Simulation summary

[ωB97M-V//ωB97X-D3(BJ)] gas-phase dissociative ionization e⁻ + BH2(NMe2) → BH(NMe2)⁺ + H + 2 e⁻ (remark: not checked against measurements): thermochemical threshold E_th(0 K) = 10.83 eV